DFT results

* (110) ZrTi2CN2 surface in I4/mmm, 6.6-Å-thick slab: r²SCAN average nearest-neighbour interatomic distance 2.097 Å, film thickness t from the outermost nuclear positions 4.659 Å, smallest interatomic separation 2.001 Å